Computed values

HSE06 run on La₈P₂SSeTe₄ (C2/m, no. 12) finished: volume = 30.3 Å³/atom